First-principles data

[PBEsol] CsNaZrF6 [P312, #149]: calculated band gap = 7.1 eV
[HSE06] HfZr3STe7 [P3m1]: calculated band gap = 0.0 eV
[HSE06] Hf2GeTiO8 [Cmmm]: calculated band gap = 3.4 eV
[HISS+SOC] Ga2AlBP4 [I-42m, #121]: calculated band gap = 2.1 eV
[HSE06+D3(BJ)] W2Mo2S7Se [P3m1, #156]: calculated band gap = 1.1 eV
[HSEsol] Cd3HgZn2Te6 [Cm, #8]: calculated band gap = 1.3 eV
[HLE16] SrTiO3 [P21/m, #11], +3% uniaxial deformation along [001]: calculated band gap = 3.7 eV [experiment: unstrained SrTiO3 (cubic perovskite, Pm-3m): band gap 3.25 eV]
[HSE06] Cd4SSe2Te [Pmm2]: calculated band gap = 1.4 eV
[DD-PBE0] Sc2AlInO6 [P21/c, #14]: calculated band gap = 6.6 eV
[HSE06] AgCuCdGeSe2S2 [C2]: calculated band gap = 1.1 eV
[LDA] CaMg3PAsI2 [Pm, #6]: calculated band gap = 0.6 eV
[HSE06] CaPr2S3 [P-3m1, #164]: calculated band gap = 0.0 eV
[HSE06] NaGaAs [C2/m, #12], sheared by +1.12% between the [001] and [010] axes: calculated band gap = 0.6 eV
[LDA] tetragonal PtS: calculated band gap = 0.6 eV [experiment: band gap 0.64 eV (thermal gap)]
[HSE06] Ca2PdZn2 [Immm, #71]: calculated band gap = 0.0 eV
[LDA] MgHfN2 [R-3m], on the lattice of MgTiN2: calculated band gap = 0.6 eV